non-crystalline 56SiO₂–34.1CaO–9.9P₂O₅ (mol%)
functional: r²SCAN+rVV10
remark: a learned potential made the glass
harmonic heat capacity (100 K): 0.292 J/(g K)
harmonic heat capacity (150 K): 0.439 J/(g K)
harmonic heat capacity (200 K): 0.556 J/(g K)
harmonic heat capacity (250 K): 0.651 J/(g K)
harmonic heat capacity (300 K): 0.729 J/(g K)
harmonic heat capacity (400 K): 0.845 J/(g K)

amorphous Si52N34H14 at 2.393 g/cm³
functional: r²SCAN+rVV10
remark: a learned potential made the glass
harmonic heat capacity (100 K): 0.223 J/(g K)
harmonic heat capacity (150 K): 0.388 J/(g K)
harmonic heat capacity (200 K): 0.533 J/(g K)
harmonic heat capacity (250 K): 0.655 J/(g K)
harmonic heat capacity (300 K): 0.754 J/(g K)
harmonic heat capacity (400 K): 0.899 J/(g K)

amorphous La53Hf23Zr17Si7 oxide
functional: r²SCAN+rVV10
remark: a learned potential made the glass
harmonic heat capacity (100 K): 0.157 J/(g K)
harmonic heat capacity (150 K): 0.227 J/(g K)
harmonic heat capacity (200 K): 0.277 J/(g K)
harmonic heat capacity (250 K): 0.313 J/(g K)
harmonic heat capacity (300 K): 0.339 J/(g K)
harmonic heat capacity (400 K): 0.370 J/(g K)

a-Co₅₉Fe₃₀Nb₁₁
functional: r2SCAN
remark: a learned potential made the glass
harmonic heat capacity (100 K): 0.226 J/(g K)
harmonic heat capacity (150 K): 0.302 J/(g K)
harmonic heat capacity (200 K): 0.340 J/(g K)
harmonic heat capacity (250 K): 0.361 J/(g K)
harmonic heat capacity (300 K): 0.373 J/(g K)
harmonic heat capacity (400 K): 0.386 J/(g K)